Q: What does PBEsol give for the band of the symmetric C-H stretch of CH3 bonded to N (one mode per cell) at the reacting site after the step N-H* + Hf(NEtMe)4 → N-Hf(NEtMe)3* + HNEtMe on NH2/H-terminated AlN(10-10) (one NH2 on each surface Al, one H on each surface N) (0.9 nm² cell) (remark: the product may have lower forms)?
A: The mean length of the stretching bonds is 1.115 Å.

Task: estimate the r²SCAN+rVV10 result for NH2 adsorbed on the clean Mo(110) surface (coverage 0.89 per nm², intact).
Answer: shortest bond from adsorbate N to surface Mo 2.17 Å and largest change in N-H bond length on adsorption -0.010 Å

Task: estimate the LAK on r²SCAN geometries result for an O atom (bonded to 2 In, 1 Ga and 1 Zn; 3.20 Å from the defect) at an O vacancy holding one H (charge -1; as H on metal; the missing O was bonded to 2 In and 1 Zn; nearest metals In at 1.9 Å, Zn at 2.2 Å, In at 2.2 Å, Ga at 3.3 Å and Ga at 3.6 Å) in InGaZnO4 in the amorphous phase (remark: such values missed their lab check; a learned potential made the glass; it may ionize in a larger cell; metals trap two of the electrons, and in HSE06 such forms are almost never as stable as charge +1; includes a lasting rearrangement of the glass).
Answer: quadrupole coupling C_Q of ¹⁷O 2.81 MHz

Q: What does rev-vdW-DF2 give for the reaction (EtCp)* → cyclo[C(CHCH3)CHCHCHCH]* + H* on Ni/Si-terminated NiSi(111) (remark: the barrier may be too low, as DFT didn't follow the whole path)?
A: The C-H distance in the transition state (breaking bond) is 2.04 Å, the magnitude of the transition state's imaginary frequency (rigid slab) is 146 cm-1, the net Bader charge on the adsorbate in the transition state is -1.91 e and the zero-point correction to the forward barrier is -0.21 eV.

Task: estimate the HISS result for fluorine interstitial defect in a-In-Zn-O, In/Zn = 2/1 (at a site where it rests at charge -1 as a fluoride ion, with F bonded to Zn at 2.05 Å, In at 2.25 Å, Zn at 2.34 Å, Fermi level at the conduction band minimum, against ½F2) (remark: a learned potential made the glass; not checked against measurements; one site in one model).
Answer: formation energy (charge -1) -3.59 eV

Q: What does dielectric-dependent r²SCAN hybrid on r²SCAN geometries give for P substituting for Ge at the 30° Shockley partial in Ge (#227) (Burgers vector 1/6⟨112⟩, line along ⟨110⟩, glide plane (111), core structure: glide set, with its core atoms paired along the line, one defect per 16.1 Å of line) (remark: the same calculation in r2SCAN missed its lab check in Si; an electronic state is unsure)?
A: The binding energy to the dislocation (positive if they attract, charge +1) is 0.29 eV.

Task: estimate the transition-state theory with Eckart tunneling on ωB97M-V//ωB97X-D3(BJ) result for the gas-phase ligand exchange TiI4 + Si2H6 → TiHI3 + SiH3SiH2I (remark: not checked against measurements).
Answer: log10 of the reaction probability per collision (100 °C, high-pressure limit) -19.9, log10 of the reaction probability per collision (200 °C, high-pressure limit) -16.8, log10 of the reaction probability per collision (300 °C, high-pressure limit) -14.7 and log10 of the reaction probability per collision (400 °C, high-pressure limit) -13.3

Q: What does ωB97X-D3(BJ) give for the pre-reaction complex of the gas-phase reaction MoCl5 + Si(NH2)(OSiH3)3 → Mo(NH2)Cl4 + SiCl(OSiH3)3 (doublet; second reactant: a molecular model of an amino group on oxide; surface modeled: silicon oxynitride)?
A: The Mo-Cl distance (bond that the reaction breaks) is 2.33 Å, the Mo-Cl Mayer bond order (bond that the reaction breaks) is 1.00, the Si-N distance (bond that the reaction breaks) is 1.78 Å, the Si-N Mayer bond order (bond that the reaction breaks) is 0.97, the Mo-N distance (bond that the reaction forms) is 2.27 Å and the Mo-N Mayer bond order (bond that the reaction forms) is 0.48.